crystal & system & functional & remark & thermochemical onset at 0 K [eV] \\
\hline
gas-phase dissociative electron attachment e⁻ + NEtMe2 → NEtMe⁻ + CH3 & parent molecule: ethyldimethylamine & PBE0-D3(BJ)//ωB97X-D3(BJ) & not checked against measurements & 2.62 \\